According to HSE, cubic antiperovskite Sr3AsN has a calculated energy gap of 1.24 eV.